DFT results

compound, symmetry, system, method, remark, result
CoNiAgO4, "P2_1/m, monoclinic", temperature: 300, Boltzmann equation in the hybrid HSE06, -, HSE06 mean relative line width of the phonon modes at room temperature from the Peierls-Boltzmann equation 12.20 %
V2Ag2Te3, "P6_3/mmc, hexagonal", temperature: 300, Boltzmann equation in the hybrid HSE06, -, "HSE06 mean relative line width of the phonon modes at room temperature from the Peierls-Boltzmann equation 6.42 %; coherence fraction κC/κL at room temperature (HSE06, BTE) 20.11 %"
NiPtO3, R-3, temperature: 300, Boltzmann equation in the hybrid HSE06, -, "HSE06 mean relative line width of the phonon modes at room temperature from the Peierls-Boltzmann equation 0.81 %; coherence fraction κC/κL at room temperature (HSE06, BTE) 0.70 %"
Cr2Co4O9, "P-3c1, trigonal", temperature: 300, Boltzmann equation in the hybrid HSE06, -, "HSE06 mean relative line width of the phonon modes at room temperature from the Peierls-Boltzmann equation 0.34 %; coherence fraction κC/κL at room temperature (HSE06, BTE) 1.06 %"
NiKO2, "P-1, triclinic", temperature: 300, Boltzmann equation in the hybrid HSE06, -, "HSE06 mean relative line width of the phonon modes at room temperature from the Peierls-Boltzmann equation 1.81 %; coherence fraction κC/κL at room temperature (HSE06, BTE) 16.75 %"
KNaHF, R3m, temperature: 300, Boltzmann equation in the hybrid HSE06, -, HSE06 mean relative line width of the phonon modes at room temperature from the Peierls-Boltzmann equation 11.97 %
MnCs2O2, "Ibam, orthorhombic", temperature: 300, Boltzmann equation in the hybrid HSE06, -, HSE06 mean relative line width of the phonon modes at room temperature from the Peierls-Boltzmann equation 13.80 %
HfV3O8, Pc, temperature: 300, Boltzmann equation in the hybrid HSE06, -, "HSE06 mean relative line width of the phonon modes at room temperature from the Peierls-Boltzmann equation 2.07 %; coherence fraction κC/κL at room temperature (HSE06, BTE) 17.58 %"
skutterudite Fe4CeP12, -, -, Boltzmann equation in the hybrid HSE06, -, HSE06 mean relative line width of the phonon modes at room temperature from the Peierls-Boltzmann equation 0.23 %
CuCsO, "Cmcm, orthorhombic", temperature: 300, Boltzmann equation in the hybrid HSE06, -, HSE06 mean relative line width of the phonon modes at room temperature from the Peierls-Boltzmann equation 9.91 %
K2Cu3(SeO3)4, P-1, temperature: 300, Boltzmann equation in the hybrid HSE06, -, "HSE06 mean relative line width of the phonon modes at room temperature from the Peierls-Boltzmann equation 5.20 %; coherence fraction κC/κL at room temperature (HSE06, BTE) 37.00 %"
ZnCo3S4, I-42m, temperature: 300, Boltzmann equation in the hybrid HSE06, -, "HSE06 mean relative line width of the phonon modes at room temperature from the Peierls-Boltzmann equation 1.17 %; coherence fraction κC/κL at room temperature (HSE06, BTE) 0.40 %"
Cu2SO4, "Fddd, orthorhombic", temperature: 300, Boltzmann equation in the hybrid HSE06, relaxed again to an a axis 10% longer than its try's, HSE06 mean relative line width of the phonon modes at room temperature from the Peierls-Boltzmann equation 21.31 %
Zn4CuO5, "I-4, tetragonal", temperature: 300, Boltzmann equation in the hybrid HSE06, -, "HSE06 mean relative line width of the phonon modes at room temperature from the Peierls-Boltzmann equation 3.40 %; coherence fraction κC/κL at room temperature (HSE06, BTE) 9.00 %"
WAl5GaBa4O16, "I-4m2, tetragonal", temperature: 300, Boltzmann equation in the hybrid HSE06, -, HSE06 mean relative line width of the phonon modes at room temperature from the Peierls-Boltzmann equation 12.01 %
Rb2Si2O5, "R-3, rhombohedral", temperature: 300, Boltzmann equation in the hybrid HSE06, -, HSE06 mean relative line width of the phonon modes at room temperature from the Peierls-Boltzmann equation 9.69 %